Computed values

* Al on Ge's site in free-standing monolayer GeSe (puckered): HSE (remark: such values missed their lab check) transition level above valence band (+1/0) 0.67 eV, transition level below conduction band (+1/0) 1.23 eV, transition level relative to the vacuum level (+1/0) -4.44 eV, transition level above valence band (0/-1) 1.23 eV, transition level below conduction band (0/-1) 0.68 eV, transition level relative to the vacuum level (0/-1) -3.89 eV
* amorphous In-Ga-Zn-O (In:Ga:Zn = 2:1:3), Ga atom (neighbours O at 1.82, 1.85, 1.85 and 1.90 Å; nearest metal Zn at 2.89 Å; 4.85 Å from the defect) at an O vacancy with one H 3.0 Å away (charge 0; as H on metal; the missing O was bonded to 2 In and 2 Zn; the metals nearest to the vacant site are In at 1.8 Å, Zn at 2.1 Å, Zn at 2.1 Å, Zn at 2.5 Å and Zn at 3.4 Å): LAK on r2SCAN geometries (remark: a learned potential made the glass; the structure isn't a minimum in HSE06; this form is never the stable one in HSE06) net s spin on the atom (in its PAW sphere) 0.002 electrons, net p spin on the atom (in its PAW sphere) 0.002 electrons, net d spin on the atom (in its PAW sphere) 0.001 electrons
* clean RuAl(110) surface, ordered monolayer of the carboxylic acid C12H24O3 (R-COOH → RCOO* + ½ H2, R = 11-hydroxyundecyl), molecular coverage 3.19 nm⁻², 2 per periodic cell: rev-vdW-DF2 (remark: this kind of calculation missed its lab check; r2SCAN+rVV10's magnetism here may be an artefact; such changes were mostly too negative) change in work function on coating -1.10 eV
* dissociation of adsorbed CH<sub>3</sub>CH(CH<sub>3</sub>)OH into adsorbed CH<sub>3</sub>C(CH<sub>3</sub>)OH and H on N(CH<sub>3</sub>)<sub>2</sub>-precovered Mo(110) (4.5 N(CH<sub>3</sub>)<sub>2</sub> per nm²), supercell area of 1.12 nm²: rev-vdW-DF2 (remark: the layer rearranges into a higher form than its reference, and a lower one may exist) C-H distance in the transition state (breaking bond) 1.65 Å, magnitude of the transition state's imaginary frequency (rigid slab) 983 cm-1, net Bader charge on the adsorbate in the transition state -0.42 e, zero-point correction to the forward barrier -0.19 eV
* amorphous In-Ga-Zn-O (In:Ga:Zn = 2:3:1), O atom (bonded to 3 In and 1 Zn; 3.20 Å from the defect) at an O vacancy with one H 2.5 Å away (charge -1; as H on metal; the missing O was bonded to 2 In, 1 Ga and 1 Zn; the metals nearest to the vacant site are In at 1.6 Å, Ga at 1.7 Å, Zn at 2.3 Å, In at 2.6 Å and In at 3.5 Å): r²SCAN (remark: not checked against measurements; a learned potential made the glass; metals trap two of the electrons, and in HSE06 such forms are almost never as stable as charge +1; without the cell's charged background, about 0.2 eV higher per unit of positive charge; with the core hole its sign may differ) initial-state O 1s binding-energy shift (relative to its element's mean in the defect-free film) -0.24 eV, initial-state O 1s binding-energy shift (relative to the same atom without the defect) -0.03 eV
* α-cristobalite SiO<sub>2</sub>(101) slab bearing 4.9 single silanols (≡Si-OH) per square nanometer of surface, band of the bend of OH bonded to Si (mixed with the Si-O stretch of OH bonded to Si; motion of the slab's own bonds; one mode per cell) at the reacting site before the step O-H* + Hf(NEtMe)4 → O-Hf(NEtMe)3* + HNEtMe, 1.6 nm² surface cell: rev-vdW-DF2 (remark: not checked against measurements) infrared intensity (per cell, field normal to the surface) 11 km/mol
* AlH3(N(CH3)3) adsorbed on Al/Rh-terminated RhAl(110) precovered with 15.8 Rh per nm², supercell area of 1.01 nm²: r2SCAN+rVV10//rev-vdW-DF2 (remark: the same calculation in rev-vdW-DF2 missed its lab check on clean surfaces; an adsorbed state may be short-lived; it may split as it lands) adsorption energy (negative if bound) -4.27 eV
* SiH<sub>3</sub>Cl* dissociation to SiH<sub>3</sub>* + Cl* on the (112) face of Si-terminated tetragonal MoSi<sub>2</sub> carrying 2.4 (CH<sub>3</sub>)<sub>3</sub>CN per nm², supercell area of 1.65 nm²: rev-vdW-DF2 (remark: this method missed its lab check on clean surfaces' barriers; the barrier may be too low, as DFT didn't follow the whole path) activation barrier from the adsorbed reactant 1.35 eV, reverse activation barrier from the separately adsorbed products 2.17 eV, energy of the transition state relative to the gas-phase reactant 1.01 eV
* gaseous RhCl, name: rhodium monochloride: G0W0@ωB97X-D3(BJ)//ωB97X-D3(BJ) (remark: not checked against measurements) binding energy of occupied level 7 (counted from the highest, with levels of like energy grouped) 11.5 eV, binding energy of occupied level 8 (counted from the highest, with levels of like energy grouped) 11.7 eV, binding energy of occupied level 9 (counted from the highest, with levels of like energy grouped) 11.8 eV, binding energy of occupied level 10 (counted from the highest, with levels of like energy grouped) 12.6 eV, binding energy of occupied level 11 (counted from the highest, with levels of like energy grouped) 23.0 eV
* a free-standing (001) film of 6 cation layers cut from monoclinic (P21/c) Hf0.5Zr0.5O2, Hf and Zr in alternate planes, 2×1 cell, bare, doped with 1 Ta for Hf and 1 N for O per 53 Å² cell, dopants in the second cation layer at the face with the lower vacuum level before doping: r2SCAN+rVV10 (remark: not checked against measurements) shortest distance from Ta to N 1.96 Å, mean change in the bond vectors far from the dopants 0.01 Å
* OH-terminated α-Al<sub>2</sub>O<sub>3</sub>(0001) with 15.3 bridging OH nm⁻², band of the Hf-Cl stretch of Cl bonded to Hf (one mode per cell) at the reacting site before the step O-H* + (O)2HfCl2* → (O)3HfCl* + HCl (earlier: HfCl4 binds at O-H and loses Cl as HCl, then the grafted group loses Cl as HCl to another O-H), 1.4 nm² surface cell: rev-vdW-DF2 mean length of the stretching bonds 2.415 Å
* 3C-GaP, Nb<sub>Ga</sub> defect, total magnetic moment 1 μB for q = +1 and 2 μB for q = 0: DD-r2SCAN mass-weighted displacement ΔQ between the charge states (+1/0) 1.11 amu^½ Å, largest displacement of an atom between the charge states (+1/0) 0.04 Å